First-principles data

PBE+D3(BJ) gives a freestanding sheet of GaInSSe (R3m, no. 160) (3-layer stack) a cleavage energy E$_{cl}$ of 0.31 J/m².

PBEsol+D3 predicts that SnCu$_{3}$(0001) surface (P6$_{3}$/mmc, no. 194) (t$_{film}$ = 6.5 Å) (remark: doubtful: it includes the strain energy of another functional's geometry) has a surface energy per unit area of 1.72 J/m².

MACE-MPA-0 (machine-learned potential) predicts that TiHfSr$_{2}$O$_{6}$ (I4/m, no. 87) has a cell volume per atom of 13.1 Å3/atom.

MACE-MPA-0+D3(BJ) (machine-learned potential) gives Ti$_{2}$LaKO$_{6}$ (I$\bar{4}$2m, no. 121) a lowest Γ-point phonon frequency excluding acoustic modes (imaginary reported as negative) of -65.64 cm⁻¹.

PET-OMat-S+D3(BJ) (machine-learned potential) gives TiAg$_{2}$Cs$_{2}$Te$_{4}$ (P4$_{2}$/mcm, no. 132) a cell volume per atom of 34.5 Å3/atom.

LDA gives a neutral nitrogen-site vacancy (next to 4 Al and 2 Sc) in ordered Sc$_{0.5}$Al$_{0.5}$N (P4/mmm, no. 123) (pure-element reservoirs, 32-atom supercell) (remark: doubtful: it includes the strain energy of another functional's geometry) an E$_{form}$ of 3.81 eV.

CHGNet 0.3.0 (machine-learned potential) predicts that the (11$\bar{2}$0) face of rosiaite (PbSb$_{2}$O$_{6}$) (t$_{film}$ = 5.4 Å) has a surface energy per unit area of 0.66 J/m².

HSE predicts that Lu2TaNbO8 (P2) (remark: doubtful: it includes the strain energy of another functional's geometry) has a mixing enthalpy with respect to P2/c LuTaO$_{4}$ and P2/c LuNbO$_{4}$ of 0.615 meV/atom.

PW91 predicts that Co$_{3}$Fe$_{2}$(001) surface (I4/mmm, no. 139) (t$_{film}$ = 21.3 Å) (remark: doubtful: it includes the strain energy of another functional's geometry) has a surface energy per unit area of 2.63 J/m².

LDA gives Sn$_{2}$Ag$_{2}$Sr (I4/mmm, no. 139) a formation energy of -0.41 eV per atom.

PBE+D3 gives Zn$_{2}$SiO$_{4}$ phase II a calculated widest DOS gap near the Fermi level E$_{F}$ of 2.758 eV and a calculated highest occupied to lowest unoccupied eigenvalue gap of 2.758 eV. In experiments on Zn2SiO4 (willemite, R-3), the band gap is 5.4 eV.

PET-OMat-S (machine-learned potential) gives NiMnSeTe (P3m1, no. 156) an elastic stiffness c44 of 19.47 GPa.

GGA-PBEsol gives the (010) surface of MgZnO2 (Cmmm) (11.8 Å film) (remark: doubtful: it includes the strain energy of another functional's geometry) a surface energy per unit area of 3.32 J/m².

GGA-PBEsol predicts that AgLi$_{2}$Na$_{2}$Cl$_{3}$Br$_{2}$ (Imm2, no. 44) has an average electron effective mass of 0.41 mₑ.

GGA-PBE gives CsCl-type CoSi(110) surface (t$_{film}$ = 11.7 Å) a DOS near E$_{F}$ (about ±0.2 eV) of 0.567 states/eV per atom, a spin polarization ratio near the Fermi energy of -16.09 % and a maximum site-projected spin moment of 0.646 Bohr magnetons.

GGA-PBE gives a neutral aluminum-site vacancy (site 1 of 2) in D022 Al$_{3}$Ta (simulation box of 36 atoms) a DOS near E$_{F}$ (about ±0.4 eV) of 0.283 states/eV per atom.